Simulation summary

Crystal	Space group	Case	Method	Remark	Result
YZrPb	P4/nmm	-	optB88-vdW	-	volume 27.0 Å³ per atom
In₂Al₅P₃As₄	R3m, #160	-4.5% uniaxial strain along [0001], other dimensions held	GGA-PBEsol	without LO-TO splitting	highest zone-center phonon frequency 472 cm⁻¹
Lu₂Sc₃In₂N₇	R3m, #160	-	MACE-MPA-0 (machine-learned potential)	-	lowest optical phonon at the zone centre (negative if imaginary) 54.82 cm⁻¹
In2Ga2P3Bi	Cmm2	-	r2SCAN meta-GGA	-	formation energy -0.24 eV per atom
PbO2	C2/m	+2% uniaxial strain along [010]	r2SCAN-L	-	density of states within about 0.2 eV of the Fermi level 0.177 states/eV per atom
CaPdH₆	R3̄m, #166	-	GGA-PBEsol	-	bulk modulus 44 GPa
K2CuIrH6	P-3m1	-	GGA-PBEsol	-	theoretical smallest direct gap 1.737 eV
Y2ZrP3	I4/mmm	-	r2SCAN meta-GGA	-	density of states within about 0.2 eV of the Fermi level 0.252 states/eV per atom
MoVS₂Se₂	P3m1, #156	at 3 GPa	PBEsol+DMFT	-	largest lasting moment of a d shell in the paramagnet 0.502 μB; largest instantaneous moment of a d shell 1.841 μB; mass enhancement of the quasiparticles 1.453
Ba₂CaF₆	Immm, #71	-	WC	-	volume 17.4 Å³ per atom
ZnRhF₆	R3̄, #148	+1.6% biaxial strain in the (0001) plane	SevenNet-0 (machine-learned potential)	-	lowest optical phonon at the zone centre (negative if imaginary) 96.61 cm⁻¹
V₂NiPd₅	I4/mmm, #139	-	GGA-PBEsol	-	energy of mixing from VPd3 and VNi3 in the Pm-3m structure 31.60 meV/atom; Poisson's ratio (Hill average) 0.299; longitudinal speed of sound in a polycrystal 5.725 km/s; transverse speed of sound in a polycrystal 3.067 km/s; elastic Debye temperature 426.6 K